DFT results

Within r²SCAN, Zn3Se2Te [F222] is found to have a C44 of 38.70 GPa, a polycrystalline Poisson's ratio ν (Hill average) of 0.294, a longitudinal wave velocity of the polycrystalline aggregate of 4.236 km/s, a polycrystalline shear wave velocity of 2.290 km/s and a Debye temperature from elastic constants of 262.4 K.
CaMgAg4Au [I-4m2] was studied in PET-OMAD-S (machine-learned potential), where its C44 equals 21.83 GPa, its maximum phonon frequency at Γ (simulation cell) equals 298.3 cm-1, its ΔE_mix vs. I-4m2 CaMgAg5 and I-4m2 CaMgAu5 equals 1.040 meV atom⁻¹, its polycrystalline Poisson's ratio ν (Hill average) equals 0.341, its longitudinal wave velocity of the polycrystalline aggregate equals 3.688 km/s and its polycrystalline shear wave velocity equals 1.814 km/s.
Sc3Pd12In [P4/mmm] was studied in MACE-MPA-0 (machine-learned potential), where its C44 equals 67.20 GPa and its polycrystalline Poisson's ratio ν (Hill average) equals 0.323.
Within r²SCAN, Cs4MgAs2 [R-3m] is found to have a C44 of 2.93 GPa, a polycrystalline Poisson's ratio ν (Hill average) of 0.324, a longitudinal wave velocity of the polycrystalline aggregate of 2.317 km/s, a polycrystalline shear wave velocity of 1.182 km/s and a Debye temperature from elastic constants of 107.6 K.